First-principles data

Compound  System  Theory  Remark  Result
hydroxylated α-quartz SiO2(0001) (9.7 geminal silanols/nm²) after adsorption of 5.6 HF/nm²  1.44 nm² cell  r2SCAN+rVV10  -  average Bader atomic charge before the modification, for lifted surface O bonded to 1 of the added H -1.49 e; post-modification mean Bader charge, lifted surface O bonded to 1 added H -1.22 e
α-Al2O3(0001) following HF adsorption on the bare surface to θ = 0.7 nm⁻²  1.37 nm² cell  r2SCAN+rVV10  -  mean net atomic charge (Bader) before modification, surface O that gains 1 added H neighbors -1.71 e; q_O from Bader analysis, averaged over surface O with 1 bonded added H, after modification -1.51 e; average backbond length to Al before the modification for surface O bound to 1 of the added H (intact backbonds only) 1.791 angstrom; mean bond distance from surface O carrying 1 added H to its back-bonded Al neighbors, intact bonds, after modification 1.949 angstrom
initially bare Ni(100), after adsorbing 16.7 S per nm²  0.96 nm² cell  r2SCAN+rVV10  a rebuilt layer, which a real surface needn't reach; its electronic state is in doubt  mean net atomic charge (Bader) before modification, surface Ni that gains 2 added S neighbors 0.02 e; q_Ni from Bader analysis, averaged over surface Ni with 2 bonded added S, after modification 0.17 e; dbb(Ni–Ni), mean over intact back bonds, before modification, surface Ni bonded to 2 added S 2.454 angstrom; average backbond length to Ni after the modification for surface Ni bound to 2 of the added S (intact backbonds only) 2.482 angstrom
initially clean MgO(100) with 2.8 adsorbed HBr molecules per nm²  1.41 nm² cell  r2SCAN+rVV10  a rebuilt layer, which a real surface needn't reach  mean net atomic charge (Bader) before modification, surface O that gains 1 added H neighbors -1.74 e; q_O from Bader analysis, averaged over surface O with 1 bonded added H, after modification -1.53 e; average backbond length to Mg before the modification for surface O bound to 1 of the added H (intact backbonds only) 2.103 angstrom; mean bond distance from surface O carrying 1 added H to its back-bonded Mg neighbors, intact bonds, after modification 2.163 angstrom